## ZnTe (F-43m) with In on 6.25% of the Zn sites (1.1×10²¹ cm⁻³), periodic array of neutral dopants, at the undoped r2SCAN+rVV10 lattice, no spin-orbit coupling
r²SCAN results
remark: not checked against measurements; its carriers are neither clearly free nor bound
mean energy of the minority-spin In s level in the conduction band (above the valence band edge): 2.10 eV
bottom of the minority-spin In s level in the conduction band (above the valence band edge): 1.81 eV
top of the minority-spin In s level in the conduction band (above the valence band edge): 2.20 eV
filling of the minority-spin In s level in the conduction band: 5 %
share on In of the minority-spin In s level in the conduction band: 36 %